K2(OH)Br in P2_1/m, Cl-on-O substitution / r2SCAN with HSE06 band edges / 0–0 transition energy for hole capture starting from charge state 0 3.40 eV / reorganisation energy λ for hole capture by a centre of charge 0 3.26 eV
ScGeSbO6 in P4_2nm, Sc vacancy defect / r2SCAN with HSE06 band edges / no-phonon line energy for electron trapping by the defect in charge state -2 2.07 eV / E_rel (e⁻ capture at q = -2) 1.17 eV / average phonon energy for electron capture in charge state -2 58 meV / lower limit of the Huang-Rhys parameter for electron capture at q = -2 20.1 / classical nonradiative multiphonon (NMP) barrier for electron capture in charge state -2 0.17 eV / luminescence peak if a centre of charge -2 captures an electron radiatively 0.90 eV
YBiO4 in P2/c, N-on-O substitution, on the 4g position, fractional coordinates 0.25, 0.45, 0.98 / r2SCAN with HSE06 band edges (remark: further charges may be stable) / 0–0 transition energy for hole capture starting from charge state -1 1.86 eV / reorganisation energy λ for hole capture by a centre of charge -1 0.47 eV / mean energy of the phonons coupled to hole capture by a centre of charge -1 43 meV / lower-bound estimate of the Huang–Rhys parameter S for hole trapping in charge state -1 10.8 / classical barrier height Eb for nonradiative h⁺ capture at q = -1 1.05 eV / emission peak energy for radiative hole capture in charge state -1 1.40 eV
ZnSiAsP in I2_12_12_1, Nd-on-Zn substitution / r2SCAN with HSE06 band edges / 0–0 transition energy for hole capture starting from charge state 0 1.61 eV / reorganisation energy λ for hole capture by a centre of charge 0 0.45 eV / mean energy of the phonons coupled to hole capture by a centre of charge 0 26 meV / classical barrier height Eb for nonradiative h⁺ capture at q = 0 0.75 eV / emission peak energy for radiative hole capture in charge state 0 1.16 eV / FWHM at 300 K of the luminescence from hole capture by a centre of charge 0 0.37 eV
MgZrN2 in I41/amd, N vacancy / r2SCAN with HSE06 band edges (remark: further charges may be stable) / no-phonon line energy for electron trapping by the defect in charge state +3 0.82 eV / E_rel (e⁻ capture at q = +3) 0.52 eV / average phonon energy for electron capture in charge state +3 60 meV / lower limit of the Huang-Rhys parameter for electron capture at q = +3 8.7 / classical nonradiative multiphonon (NMP) barrier for electron capture in charge state +3 0.04 eV
Sn(PF6)F in P1, Cl-on-F substitution, Wyckoff site 1a, x = 0.54, y = 0.92, z = 0.87 / r2SCAN+rVV10 with HSE06 band edges / no-phonon line energy for electron trapping by the defect in charge state +1 4.34 eV / E_rel (e⁻ capture at q = +1) 1.73 eV / average phonon energy for electron capture in charge state +1 47 meV / lower limit of the Huang-Rhys parameter for electron capture at q = +1 37.0 / classical nonradiative multiphonon (NMP) barrier for electron capture in charge state +1 0.99 eV / luminescence peak if a centre of charge +1 captures an electron radiatively 2.61 eV
C21H14BrClN2 in P-1, H vacancy defect, Wyckoff position 2i (0.3, 0.9, 0.09) / r2SCAN+rVV10 with HSE06 band edges (remark: further charges may be stable) / 0–0 transition energy for hole capture starting from charge state -1 3.21 eV / reorganisation energy λ for hole capture by a centre of charge -1 0.50 eV / mean energy of the phonons coupled to hole capture by a centre of charge -1 104 meV / classical barrier height Eb for nonradiative h⁺ capture at q = -1 3.68 eV / emission peak energy for radiative hole capture in charge state -1 2.71 eV / FWHM at 300 K of the luminescence from hole capture by a centre of charge -1 0.55 eV
hafnium dioxide in Pca2_1, Mo-on-Hf substitution / HSE06 / no-phonon line energy for electron trapping by the defect in charge state +1 3.63 eV / E_rel (e⁻ capture at q = +1) 1.04 eV / average phonon energy for electron capture in charge state +1 79 meV / lower limit of the Huang-Rhys parameter for electron capture at q = +1 13.2 / classical nonradiative multiphonon (NMP) barrier for electron capture in charge state +1 1.61 eV / luminescence peak if a centre of charge +1 captures an electron radiatively 2.59 eV